First-principles data

| crystal | symmetry | system | theory | remark | result |
|---|---|---|---|---|---|
| wurtzite-type ZnO containing Zr at 4.17% of cation sites and charge-balancing cation vacancies at 4.17% of cation sites | - | stress-free, one quasi-random Zn44Zr2O48 cell, lowest unconstrained path found for polarization reversal in 48 formula units | HSE06 on r2SCAN+rVV10 geometries | not checked against measurements | barrier height for polarization switching 53.2 meV per formula unit |
| Ir(211) precovered with 7.7 O/nm² and bearing adsorbed Ir(C2H4)2(acac) | - | 1.82 nm² cell, acac: acetylacetonate | rev-vdW-DF2 | this method missed its lab check on clean surfaces; it may split as it lands | change in adsorbate binding energy from the clean surface (positive = weakened, negative = strengthened) 1.04 eV |
| O diffusion along the coincidence interface of Ir(111) with bcc Ta(110) | - | matched at 6:5 surface cells, rotated by 19.5°, Ta strained by 0.8% and -1.3% | r2SCAN | this method missed its lab check; an idealized interface; the defect probably lies lower away from the interface | energy penalty for interstitial occupancy by O relative to its most stable state there 0.00 eV |
| MoN | Pnma | Rh on Mo's site | r2SCAN | not checked against measurements; the perfect host can distort, which makes this less sure | heat of solution of rhodium (references: bulk Rh and bulk Mo) 2.48 eV |
| perovskite superlattice with SrTiO3 and CaTiO3 layered parallel to the (110) plane | - | 1 and 3 cation planes in turn, stress-free, space group Pcc2, pseudocubic axes a ≤ b, single domain at 0 K and fixed strain | PBEsol | the same calculation in r2SCAN+rVV10 missed its lab check; the cell is polar, so this may be a frozen ferroelectric's response; omits the quantum motion that keeps real SrTiO3 non-polar | avg. static dielectric constant κ 142; out-of-plane static dielectric constant 188; static κ along the a axis 190; zero-frequency dielectric constant for E ∥ b 190; c-axis static dielectric constant 44.5 |
| corundum (Al2O3) | - | defect pair of N incorporated on the O sublattice and Zn incorporated on the Al sublattice, charge +1, spin 1/2, about C1 symmetry, nucleus: Al with 5 O at 1.85 to 1.96 Å and 1 N at 1.94 Å, 1.94 Å from the atom with the most spin | HSE06 | this charge is never the stable one | ²⁷Al quadrupolar coupling constant -4.70 MHz; quadrupole asymmetry parameter 0.85; N↑ − N↓ in the atom's Voronoi cell 0.001 electrons; net s-electron spin within the atom's projector augmented-wave sphere -0.002 electrons; integrated p spin density inside the atomic PAW sphere -0.002 electrons; d contribution to the site's PAW-sphere spin magnetisation 0.002 electrons |
| Cu | Fm-3m | randomly placed F atoms on Cu sites, 2.9 per 100 lattice sites | PBEsol | many defects may have changed form on relaxing | root mean square deviation (RMSD) of atomic positions from the lattice sites 0.09 Å; ε₁,max over all cells, relative to the perfect crystal at equal volume, ±2 points 1.0 % |
| amorphous InGaZnO4 with 6.9 OH/nm² | - | band of the Al-O stretch of OH bonded to Al and In (mixed with the Al-O stretch of O bonded to Al and two Zn; one mode per cell) at the reacting site after the step O-H* + O-AlCl2* → (O)2AlCl* + HCl (earlier: AlCl3 monomer binds at O-H and loses Cl as HCl), 1.2 nm² cell | r2SCAN+rVV10 | one small patch, and a learned potential made the glass; other bonds also changed, which the equation doesn't show; the product may have lower forms | average interatomic distance in the bonds that stretch 1.764 Å; Cartesian spring constant between the bonded atoms along the internuclear axis 15.8 eV/Å²; proportion of the band due to the named motion 67 % |
| gaseous Sn(OH)(Me-amd) | - | name: (N,N'-dimethylacetamidinato)(hydroxo)tin | CCSD(T)//ωB97X-D3(BJ) | not checked against measurements | ionization energy without geometry relaxation 8.00 eV; AIE 7.50 eV; adiabatic electron affinity (anion optimises to a rearranged structure) 0.22 eV; vertical detachment energy of the rearranged anion 1.29 eV |
| bilayer of PtSSe (Se-Pt-S from the bottom) on GaS in AbbA AbC stacking | - | sites lettered from the bottom, anions in capitals, strained to a common lattice | optB86b-vdW | not checked against measurements | potential step (top vacuum minus bottom vacuum) -780.8 mV |
| clean Pt(111) | - | ordered monolayer of the alcohol C12H26O (R-OH → RO* + ½ H2, R = dodecyl), 3.75 molecules per nm², 1 per cell | rev-vdW-DF2 | this kind of calculation missed its lab check | monolayer thickness (top atom of the uncoated surface to top atom of the molecules, excluding H) 11.7 Å |
| gaseous SiH2(NEt2)2 | - | name: bis(diethylamino)silane (BDEAS) | G0W0@ωB97X-D3(BJ)//ωB97X-D3(BJ) | - | binding energy of occupied level 7, counted from the highest, with levels of like energy grouped 13.2 eV; binding energy of occupied level 8, counted from the highest, with levels of like energy grouped 14.1 eV; binding energy of occupied level 9, counted from the highest, with levels of like energy grouped 14.1 eV; binding energy of occupied level 10, counted from the highest, with levels of like energy grouped 14.4 eV; binding energy of occupied level 11, counted from the highest, with levels of like energy grouped 14.7 eV; binding energy of occupied level 12, counted from the highest, with levels of like energy grouped 15.4 eV |